Simulation summary

Within HSE06 (relaxed in HSE06), H interstitial in low-density amorphous InGaZnO4 (5.53 g/cm³) (mean over samples, Fermi level at the conduction band minimum, against ½H2) (remark: a learned potential made the glass; not checked against measurements) is found to have a ΔEf of the most stable configuration among the sites, q = +1 of -0.97 eV and a formation energy at the most stable site in charge state -1 (hydride only at charge -1) of 0.42 eV. Within r²SCAN+rVV10, a vacuum-separated ZrO2 (100) slab containing 6 cation layers and constructed from the monoclinic structure (space group P21/c) (with 2 NH3 taken up on each face per 28 Å² cell) (remark: not checked against measurements) is found to have an average bond length of surface NH3 bonded to 1 metal atom of 2.37 Å, a ⟨q_Bader⟩ of μ_1-NH3 at the surface of 0.04 e, a mean cation–O bond length for 2-coordinate O at the surface of 2.05 Å, an average Bader charge on surface O atoms bonded to 2 cations of -1.29 e, a mean cation–O bond length for 4-coordinate O at the surface of 2.24 Å and an average Bader charge on surface O atoms bonded to 4 cations of -1.37 e. The etch step HBr(g) → Br (on 3 Pd) + H (on 3 Pd) (HBr breaking its H-Br bond) on bare Pd(111) surface (1.05 nm² cell) was studied in RPBE//r²SCAN+rVV10 (remark: not checked against measurements; its electronic state is in doubt), where its E(product) − E(separated reactants) equals -1.08 eV. An O atom (bonded to 2 Ga and 1 Zn; 3.35 Å from the defect) at an O vacancy holding one H (charge -1; as H on metal; the missing O was bonded to 1 In, 1 Ga and 2 Zn; nearest metals Zn at 1.9 Å, Zn at 1.9 Å, In at 2.5 Å, Ga at 2.9 Å and In at 3.4 Å) in amorphous In-Ga-Zn oxide (In:Ga:Zn = 1:1:2) was studied in LAK on r²SCAN geometries (remark: such values missed their lab check; a learned potential made the glass; it may ionize in a larger cell; metals trap two of the electrons, and in HSE06 such forms are almost never as stable as charge +1; includes a lasting rearrangement of the glass), where its C_Q(¹⁷O) equals 5.25 MHz. C on S's site beside a vacancy of S across the layer in free-standing monolayer 2H-MoS2 was studied in rev-vdW-DF2 (remark: such values missed their lab check), where its trap level Et − Ev (0/+) equals -0.27 eV, its trap depth Ec − Et (0/+) equals 2.00 eV, its ε(+1/0) − E_vac equals -6.43 eV, its trap level Et − Ev (−/0) equals 1.57 eV, its trap depth Ec − Et (−/0) equals 0.16 eV and its ε(0/-1) − E_vac equals -4.59 eV. The reaction O-H* + MoOF4 → O-MoOF3* + HF on amorphous HfO2 with 6.7 OH/nm² (1.19 nm² cell, gas at 10 Pa) was studied in transition-state theory on ωB97M-V//r²SCAN+rVV10 (remark: r2SCAN+rVV10 missed its lab check on sticking probabilities; includes a rearrangement of the surface; one patch of a glass that a learned potential made; the adsorbed molecule has a nearly broken bond; the products lie above the transition state; the saddle covers only part of the step), where its lg(r_net / s⁻¹) per site, competing pathways excluded, T = 150 °C equals -0.8, its lg(r_net / s⁻¹) per site, competing pathways excluded, T = 250 °C equals 2.6, its lg(r_net / s⁻¹) per site, competing pathways excluded, T = 350 °C equals 4.1 and its lg(r_net / s⁻¹) per site, competing pathways excluded, T = 450 °C equals 4.2. Within rev-vdW-DF2, the band of the Si-N stretch of NH2 bonded to Si (mixed with the bend of NH bonded to two Si; motion of the slab's own bonds; one mode per cell) at the reacting site after the step N-H* + SiMe2(NMe2)2 → N-SiMe2(NMe2)* + HNMe2 on β-phase Si3N4 (0001) surface with areal densities of 6.0 NH2/nm² and 6.0 NH/nm² (1.5 nm² cell) (remark: not checked against measurements; the product may have lower forms) is found to have an out-of-plane IR intensity per cell of 18 km/mol. a Si vacancy with added H near the interface of SiO2 on Si(001) (model 3) (3.4 Å into the Si from interface 1) was studied in hybrid DFT (HSE06) (remark: one site in one model; this method missed its lab check), where its Fermi contact coupling of 29Si at the atom carrying the most spin, charge state -2 equals -729.4 MHz. the reaction Ru(acac)2(CO)2(g) + 6 (CH3)2NNH2(g) → Ru(s) + 6 CH3NCH2(g) + 6 HCN(g) + 6 CO(g) + 13 H2(g) (acac: acetylacetonate) was studied in RPBE//rev-vdW-DF2 (remark: this method missed its lab check, putting depositions too far uphill), where its electronic energy change of the reaction, ΔE equals 15.49 eV, its Gibbs free energy change at 200 °C for gaseous reactants and products each at 1 bar equals -5.10 eV, its Gibbs free energy change at 300 °C for gaseous reactants and products each at 1 bar equals -8.56 eV and its Gibbs free energy change at 400 °C for gaseous reactants and products each at 1 bar equals -12.04 eV. SiC (P63mc) (4H polytype, in shear on (11-22) along [11-2-3], other stresses relaxed) was studied in DFT (r2SCAN), where its τ_true at shear strain γ = 1.4% equals 2.70 GPa, its τ_true at shear strain γ = 3.5% equals 6.91 GPa, its τ_true at shear strain γ = 7% equals 14.2 GPa, its τ_true at shear strain γ = 10.5% equals 21.7 GPa, its τ_true at shear strain γ = 14% equals 29.3 GPa and its τ_true at shear strain γ = 17.5% equals 36.8 GPa. Within ωB97X-D3(BJ), the product complex of the gas-phase ligand exchange Rh(acac)(cod) + Zn(C2H5)2 → Rh(C2H5)(cod) + Zn(C2H5)(acac) (singlet; acac: acetylacetonate, cod: 1,5-cyclooctadiene) is found to have a relative entropy at 298 K and 1 bar (vs. separated reactants) of -190.7 J/(mol K), a length of the extra rhodium-zinc bond connecting the two reaction partners of 2.37 Å, a Mayer bond order of the extra rhodium–zinc bond connecting the two reactant fragments of 0.45, a length of the extra rhodium-carbon bond connecting the two reaction partners of 2.22 Å, a Mayer bond order of the extra rhodium–carbon bond connecting the two reactant fragments of 0.44 and a length of the extra rhodium-hydrogen bond connecting the two reaction partners of 2.20 Å. The reaction EtSH → SEt* + H* (dissociative adsorption) on bare Co(0001) (0.84 nm² cell) was studied in RPBE//r²SCAN+rVV10 (remark: not checked against measurements), where its binding energy before reaction (negative if bound) equals -0.35 eV, its energy of the product relative to the separated reactants equals -1.11 eV and its energy of the product at the best site found, relative to the separated reactants equals -1.24 eV.